First-principles data

According to DFT (LDA), RuO2 (space group P42/mnm) has a density of states within about 0.2 eV of the Fermi energy of 0.572 states/eV per atom.
At the SevenNet-0 (machine-learned potential) level, Al1 Pd2 Y3 (space group P4/mmm) shows a V/N of 22.5 Å3/atom.